Calculated properties

We ran HSE06@PBE on glaserite-type K3NaSe2O8 (space group P-3m1) (uniaxial [1-100] strain of -3%) and found that its computed smallest direct gap is 5.998 eV.